Calculations on a rhenium atom occupying a gallium lattice site in cubic GaP with r2SCAN meta-GGA yield a Bader charge of the Re atom (defect charge +1) of 0.65 e, a Bader charge of the Re atom (defect charge 0) of 0.55 e, a Bader charge of the Re atom (defect charge -1) of 0.45 e and a Bader charge of the Re atom (defect charge -2) of 0.34 e.